| crystal | system | method | remark | result |
|---|---|---|---|---|
| amorphous In-Ga-Zn oxide (In:Ga:Zn = 3:1:2) | 18 non-hydroxyl O atoms (those within 4 Å of the defect) at an O vacancy holding two H (charge +2; as one H on metal and a hydroxyl; the missing O was bonded to 1 In, 1 Ga and 2 Zn; nearest metals Zn at 1.7 Å, Ga at 2.0 Å, Zn at 2.1 Å, In at 3.0 Å and Ga at 3.4 Å) | r²SCAN | not checked against measurements; a learned potential made the glass; includes a lasting rearrangement of the glass; without the cell's charged background, about 0.2 eV higher per unit of positive charge | mean initial-state O 1s binding-energy shift (relative to the same atoms without the defect) -0.05 eV |
| borophosphosilicate glass (Si28B6P4O75, B:P:Si = 3:2:14) | one H2O molecule, at one cell's bottleneck, in a ring of 5 Si, 1 B, 1 P and 7 O atoms, centred 2.12 Å from the nearest atom of the undisturbed glass, closest contact H to O 1.91 Å, at the transition state | r2SCAN+rVV10 | the glass is a bond-switching model; a lower path may be missing | harmonic wavenumber of the guest with the glass held still (highest mode) 3780 cm-1; harmonic wavenumber of the guest with the glass held still (2nd highest mode) 3700 cm-1; harmonic wavenumber of the guest with the glass held still (3rd highest mode) 1620 cm-1; harmonic wavenumber of the guest with the glass held still (4th highest mode) 620 cm-1; harmonic wavenumber of the guest with the glass held still (5th highest mode) 530 cm-1; harmonic wavenumber of the guest with the glass held still (6th highest mode) 290 cm-1 |
| atomic F adsorbed on Al-terminated RuAl(100) precovered with 5.6 CH3 per nm² | 1.07 nm² cell | rev-vdW-DF2 | this method missed its lab check on clean surfaces | adsorption energy (negative if bound) -5.54 eV; change in adsorption energy from the clean surface (positive if weaker) 0.39 eV |
| ring scission on Rh(211) (*cyclo[BBB] → *BBB) | - | rev-vdW-DF2 | the saddle has no imaginary mode on a rigid slab; the barrier may be too low, as DFT didn't follow the whole path | B-B distance in the transition state (breaking bond) 2.38 Å; net Bader charge on the adsorbate in the transition state 0.37 e; zero-point correction to the forward barrier -0.03 eV |